r2SCAN on HSE06 geometries run on Si, point defect Sc_i, charge 0, spin 3/2, about Td symmetry, nucleus: Si with 4 Si at 2.34 to 2.35 Å, 4.54 Å from the atom with the most spin, mean of 12 alike (remark: the ground state is unsure; sensitive to the k-mesh; the isotropic part lacks core polarization) finished: isotropic ²⁹Si hyperfine coupling a = -7.49 MHz, axial ²⁹Si hyperfine coupling b (A∥ = a + 2b) = -0.05 MHz